1. intermetallic Li7Ag2 [No. 162]: BEEF-vdW volume per atom 17.8 Å3/atom